Calculated properties

Within r2SCAN+rVV10, CsLiPbCl6 in P312 is found to have a number of 5p electrons per cesium atom in filled states of 6.0, a DOS-weighted average of E − E_VBM over occupied Cs 5p states of -5.67 eV, a number of 6s electrons per lead atom in filled states of 1.3, a DOS-weighted average of E − E_VBM over occupied Pb 6s states of -7.45 eV, a number of 6p electrons per lead atom in filled states of 1.6 and a number of 3p electrons per chlorine atom in filled states of 5.5.